Calculated properties

1. HfBr4 on O-precovered Ru(0001) (quarter monolayer, hcp hollows, 2×2 periodicity), molecularly adsorbed at 0.99 per nm²: r2SCAN+rVV10 (remark: partly dissociated, with a bond stretched by over 18%; a bond of the surface opens) shortest adsorbate–surface Hf–Ru distance 3.08 Å, shortest adsorbate–surface Br–Ru distance 2.60 Å, shortest adsorbate–surface Hf–O distance 1.92 Å, largest Br-Hf bond length change upon adsorption 0.487 Å